Computed values

[PBEsol] Sn2Pb6Se5S3 in Pm, monoclinic: mean separation ⟨d⟩ between sulfur and its 6 closest neighbors = 2.953 Å
[PBEsol] Pb6SeSTe4 in Cmmm: mean separation ⟨d⟩ between sulfur and its 6 closest neighbors = 3.080 Å